compound  space group  case  functional  remark  result
C₁₇H₁₃F₃O₅S  P1̄, No. 2  at 2 gigapascals  PBEsol+D3(BJ)  -  hole eff. mass (directional harmonic avg.) 1.731 m_0
Sn₂GeSe₆  -  nanosheet, in-plane εxx = εyy = +1%  r²SCAN  -  strain energy Es 2.149 meV atom⁻¹; mean in-plane 2D stress (positive = tensile) 0.866 N/m
InAg₂Sn₄  C2/m, No. 12  at the lattice parameters of PdAg₂Sn₄  r²SCAN  -  avg. NN distance rNN 2.819 Å; mean distance between the indium site and the 8 closest atoms 2.912 Å
ordered Ta₂.₅Nb₂.₅Mn  Pmm2, No. 25  ordering with Pmm2 symmetry, 52% of pairs unlike  rSCAN  doubtful: it includes the strain energy of another functional's geometry  E_f 0.1 eV atom⁻¹
Sr4SSe3  Cmmm  -  HSE06  -  computed lowest direct band-gap energy E_dir 3.147 eV; hole eff. mass (directional harmonic avg.) 0.460 m_0
Ge₂H₄O₂SSe  Pc, No. 7  at 4 gigapascals  GAM  -  electron band mass 0.66 m_0
Ca₅MnSe₆  C2/m, No. 12  -  PBEsol  -  E_f -1.7 eV atom⁻¹
Hf₅Bi₄  I4/m, No. 87  under biaxial strain of -1.6% in the (001) plane  MACE-MPA-0 (machine-learned potential)  -  strain energy Es 3.709 meV atom⁻¹; average in-plane stress (σxx + σyy)/2 (tensile > 0) -1.418 GPa